Calculations on aqueous [CuI2(H2O)3] (square pyramidal, doublet) with B3LYP-D4/C-PCM with 12 explicit outer waters yield a mean bond length ⟨Cu–I⟩ of 2.670 Å, a mean Cu–O(aqua) distance of 2.147 Å, a H-bond count with outer waters (solute as donor) of 6 and a total number of HBs accepted from the outer solvating waters of 4.